Compound	Space group	Method	Alloy formation enthalpy from the F-43m parent compounds CdS and HgS [meV/atom]
CdHg3S4	P-43m	Stillinger-Weber (force field)	0.033